{"compound": "Pt5Cu2Al7", "space_group": "Cmmm", "system": "(001) in-plane biaxial strain of -1.6%", "method": "SOGGA", "remark": "doubtful", "E_strained − E_unstrained [meV atom⁻¹]": 4.473}
{"compound": "SiSbTe3", "space_group": "P1", "method": "vdW-DF-cx", "remark": "doubtful: it includes the strain energy of another functional's geometry", "enthalpy of formation [eV per atom]": -0.03}
{"compound": "PuRh2Si2", "space_group": "I4/mmm", "method": "r2SCAN", "remark": "not the ground state; doubtful: the cells may be in different spin or electronic states, so their differences needn't come from the stated change", "density of electronic states g(E) within roughly 0.2 eV on either side of the Fermi level [states/eV per atom]": 0.861, "spin polarisation of the electronic states near the Fermi level [%]": 54.79, "maximum spin magnetic moment on a single atom [Bohr magnetons]": 5.053}
{"compound": "CdMnS2", "space_group": "Cm", "system": "-0.5% biaxial strain in the (100) plane", "method": "LDA", "remark": "doubtful", "orientationally averaged effective hole mass (harmonic average) [m_0]": 0.876}
{"compound": "BiInSb2Te6", "space_group": "C2", "system": "Imm2 order with 42% unlike pairs", "method": "PBEsol", "mean atomic volume [A^3/atom]": 31.1}
{"compound": "LaTlS2", "space_group": "R-3m", "system": "on the lattice of LaTlSe2", "method": "WC", "average electron effective mass [m_0]": 1.28}
{"compound": "ScRhSi", "space_group": "Pnma", "method": "r2SCAN", "cell parameter a [Å]": 6.507, "cell parameter along the b axis [Å]": 4.060, "lattice constant c [Å]": 7.225, "crystallographic density Dx [g/cm³]": 6.124, "mean nearest-neighbor separation [Å]": 2.554}
{"compound": "ErZrBi", "space_group": "P4/nmm", "system": "at 4.5 GPa", "method": "PBEsol", "relative volume change [%]": -5.830}
{"compound": "Ta2IrAl3", "space_group": "P6_3/mmc", "method": "r2SCAN", "density of electronic states g(E) within roughly 0.4 eV on either side of the Fermi level [states/eV per atom]": 0.486}
{"compound": "TiFe2Al", "space_group": "P4/mmm", "method": "PBEsol", "mean atomic volume [A^3/atom]": 12.0}
{"compound": "TaRuCoGa", "space_group": "F-43m", "method": "PBEsol+SOC", "magnetic moment [μB per atom]": 0.24}
{"compound": "CoInNi4", "space_group": "Pm", "method": "PBEsol", "crystallographic density Dx [g/cm³]": 9.489, "mean nearest-neighbor separation [Å]": 2.447, "cell parameter a [Å]": 4.318, "cell parameter along the b axis [Å]": 2.668, "lattice constant c [Å]": 6.214, "∠(a, c) of the conventional cell [deg]": 92.91}
{"compound": "Co2Mn3", "space_group": "C2/m", "method": "MACE-MPA-0 (machine-learned potential)", "remark": "not the ground state; without LO-TO splitting", "top zone-centre optical mode [1/cm]": 184}
{"compound": "CsBe4As3", "space_group": "P4/mmm", "system": "-1.5% uniaxial strain parallel to [001]", "method": "HSE06", "theoretical direct band gap [eV]": 1.332, "orientationally averaged effective hole mass (harmonic average) [m_0]": 0.270, "E_strained − E_unstrained [meV atom⁻¹]": 0.957, "axial stress under uniaxial loading (tensile positive) [GPa]": -1.079}
{"compound": "BeCo2Si", "space_group": "P4/mmm", "method": "HSE06", "lowest ω_opt(Γ) (< 0 if imaginary) [1/cm]": 208.2}
{"compound": "AsInS2", "space_group": "R3m", "method": "HSE06", "theoretical direct band gap [eV]": 1.566}
{"compound": "Mn2Co2Al7", "space_group": "C2/m", "method": "MACE-MPA-0 (machine-learned potential)", "remark": "without LO-TO splitting", "top zone-centre optical mode [1/cm]": 390}
{"compound": "C5H4F2OS2", "space_group": "C2/c", "system": "(100) in-plane biaxial strain of +1.5%", "method": "rVV10", "remark": "doubtful", "orientationally averaged effective hole mass (harmonic average) [m_0]": 3.217}
{"compound": "Fe2AsI", "space_group": "R3m", "system": "at the lattice parameters of Fe2AsBr", "method": "SCAN", "density of electronic states g(E) within roughly 0.2 eV on either side of the Fermi level [states/eV per atom]": 0.707, "average Fermi velocity [10⁵ m/s]": 2.372, "spin polarisation of the electronic states near the Fermi level [%]": -54.92, "maximum spin magnetic moment on a single atom [Bohr magnetons]": 2.740}
{"compound": "Ag2Sb2MnSe6", "space_group": "C2", "system": "C2-ordered, unlike-pair fraction 44%", "method": "MACE-MPA-0 (machine-learned potential)", "mean atomic volume [A^3/atom]": 24.7}
{"compound": "GdPdBi", "space_group": "P4_2/mmc", "method": "PBEsol", "crystallographic density Dx [g/cm³]": 10.17, "mean nearest-neighbor separation [Å]": 2.934}
{"compound": "SbInPAs", "space_group": "R3m", "method": "r2SCAN-L", "remark": "doubtful: the cells may differ in a second way, such as a distortion that only some of them made, so their differences needn't come from the stated change", "density of electronic states g(E) within roughly 0.2 eV on either side of the Fermi level [states/eV per atom]": 0.126}
{"compound": "CaSnO3", "space_group": "R-3", "system": "(0001) in-plane biaxial strain of -4.5%", "method": "HSE06", "remark": "doubtful: two programs disagree under PBEsol", "E_strained − E_unstrained [meV atom⁻¹]": 57.01}
{"compound": "LiCd2GaTe4", "space_group": "I-42m", "method": "r2SCAN", "mean atomic volume [A^3/atom]": 32.5}